First-principles data

At the GGA-PBEsol level, MgAlInTiN4 [P3m1] shows a volumetric mass density of 4.666 g/cc, a ⟨dNN⟩ of 2.001 Å, a lattice parameter a of 3.412 Å, a unit-cell parameter c of 9.532 Å, an average nearest-neighbor distance around In (CN = 4) of 2.127 Å and an average nearest-neighbor distance around Al (CN = 4) of 1.991 Å.
According to HSE, ScBiSb2Te6 [Cm] has a computed E_gap of 0.91 eV.
At the GGA-PBEsol level, a neutral S monovacancy (site 4 of 4) in Zn3S2Se [Cm] (36-atom simulation cell, with respect to the elemental phases) shows a defect formation energy of 3.75 eV.
According to DFT-LDA, germanium(IV) selenide(110) [I-42d] (film 12.8 angstroms in thickness) (remark: doubtful: it includes the strain energy of another functional's geometry) has a surface formation energy of 0.59 J m-2.
According to revPBE+D3, dilanthanum trisulfide(010) [Pnma] (film 8.2 angstroms in thickness) has an electron affinity of 3.03 eV.
At the GGA-PBE level, molybdenum monocarbide(10-10) [P63/mmc] (film 7.5 angstroms in thickness) shows a work function of 4.53 eV. Experiment gives MoC (phase not stated) a work function of 3.8 eV.
At the GGA-PBEsol level, Mn3VAl2B4 [Cm] shows a density of states within about 0.4 eV of the Fermi energy of 0.597 states/eV per atom and a ΔE_mix vs. Cmmm Mn2AlB2 and Cmmm V2AlB2 of -6.246 meV atom⁻¹.
At the revPBE level, C40 tantalum disilicide(0001) [P6422] (film 4.4 angstroms in thickness) shows a computed E_gap of 0.00 eV. As measured, bulk TaSi2 (P6222) has a band gap of 0 eV (a metal, no gap).